DFT results

| Crystal | Space group | System | Method | Result |
|---|---|---|---|---|
| ScTe<sub>2</sub> | #205 | (210) surface | r2SCAN+rVV10 | E<sub>vac</sub> − E<sub>VBM</sub> 5.13 eV |
| GeSi<sub>7</sub> | #51 | - | DFT (r2SCAN) | magnetization M 0.00 μB per atom |